First-principles data

m-ZrO$_2$ (011) slab in vacuum (P21/c, 5 cation layers), zero adsorbate coverage by r2SCAN+rVV10 (remark: not checked against measurements) => surface stress along the cell's 5.13 Å edge (positive if tensile) -0.35 N/m, surface stress perpendicular to the cell's 5.13 Å edge (positive if tensile) 3.72 N/m, magnitude of the shear surface stress along the cell's 5.13 Å edge 0.05 N/m